Q: What does r²SCAN+rVV10 give for Ba2S3 (barium sulfide) in I4_1md?
A: The shear modulus μ is 17.7 GPa, the Young's modulus E is 46.2 GPa, the Poisson ratio is 0.31, the crystal density is 4.33 g/cm3, the hydrostatic bulk modulus is 38.1 GPa and the A^U is 0.88.
Experiment gives Ba2S3 (I41md) a density of 4.13 g/cm³ (single crystal, X-ray density, X-ray diffraction).